First-principles data

## SrMn2As2 (strontium manganese arsenide) in P-3m1, (11-20) surface plane, 7.9 Å thin film
DFT-r2SCAN results
remark: not the ground state
total magnetic moment per atom: 1.48 Bohr magnetons per atom

## MnAs (manganese arsenide) in Pnma
DFT-PBE results
total magnetic moment per atom: 0.85 Bohr magnetons per atom
measured: MnAs (phase not stated): saturation moment per atom = 1.7 μB (low-temperature saturation value)

## LaMnAs (lanthanum manganese arsenide), thin film exposing the (100) face, ~8 Å thick, indexed on the ordered crystal's axes, outermost La replaced by Y
DFT-PBE results
total magnetic moment per atom: 0.55 Bohr magnetons per atom

## CuCrS2 (copper chromium sulfide) in R3m, (11-20) surface plane, 7.0 Å thin film
DFT-PBE results
total magnetic moment per atom: 0.75 Bohr magnetons per atom

## D022 VPt3 in I4/mmm, (100) surface, 7.7 Å film
DFT-r2SCAN results
total magnetic moment per atom: 0.29 Bohr magnetons per atom

## intermetallic CoNiAl2 in P4/mmm
DFT-PBEsol results
total magnetic moment per atom: 0.13 Bohr magnetons per atom

## NiAs-type CrTe
DFT-PBEsol results
total magnetic moment per atom: 1.76 Bohr magnetons per atom
measured: saturation moment per atom = 1.2 μB

## CdNiCl4 (cadmium nickel chloride) in C2/m, isolated sheet, 1 monolayer
rVV10 results
total magnetic moment per atom: 0.33 Bohr magnetons per atom